Simulation summary

When trigonal BaO8Sc2Si2 (space group P-3, trigonal) is calculated with SevenNet-l3i5 (machine-learned potential), the lowest optical phonon at the zone centre (negative if imaginary) is 69.32 cm⁻¹.